Computed values

DFT (r2SCAN) run on CoCuGa₂ in Fm-3m, No. 225 finished: density = 8.78 g/cc, ΔE vs. competing phases = 129 meV/atom, atomisation energy per atom = 3.62 eV atom⁻¹, density of states at the Fermi energy = 0.45 per eV per atom
VASP (PBE+U) run on AlN:C finished: trap energy ET − EV = 1.645 eV, classical barrier for hole capture = 0.631 eV, radiative Cn = 0.358 10⁻¹³ cm³/s
r²SCAN+rVV10 run on Nb3Au2 in I4/mmm, (110) surface finished: workfunction = 4.8 eV
DFT (r2SCAN) run on GaAlF6 in R-3 finished: mean atomic volume = 11 Å3/atom
rev-vdW-DF2 run on Br₆Sn₂Sr in C2/m, No. 12 finished: mean atomic volume = 32 Å3/atom
Quantum ESPRESSO (PBE, equivalent core) run on NC–Si–NH–Si(O)–F surface dimer under +1% strain finished: nitrogen 1s binding-energy shift ΔEB = -1.39 eV, left-atom Si 2p BE shift = 1.32 eV
DFT (r2SCAN) run on Cu₂Hf₂In in P4/mbm, No. 127 finished: mean atomic volume = 17 Å3/atom
DFT (r2SCAN) run on Al₁₂HHf₄ in Cmmm, No. 65, spin-unpolarized finished: density = 6.34 g/cc, atomisation energy per atom = 4.52 eV atom⁻¹, density of states at the Fermi energy = 0.27 per eV per atom